amorphous InGaZnO4 generated with a cooling rate of 270 K/ps, O atom (bonded to 1 In, 1 Ga and 1 Zn; 2.80 Å from the defect) at an O vacancy holding two H (charge +2; as one H on metal and a hydroxyl; the missing O was bonded to 2 Ga and 1 Zn; nearest metals Ga at 1.8 Å, Zn at 1.9 Å, Ga at 2.4 Å, In at 2.8 Å and Zn at 3.6 Å) by DFT-r2SCAN (remark: such values missed their lab check; a learned potential made the glass; includes a lasting rearrangement of the glass) => NQCC C_Q for ¹⁷O 4.95 MHz, electric-field-gradient (EFG) asymmetry η 0.36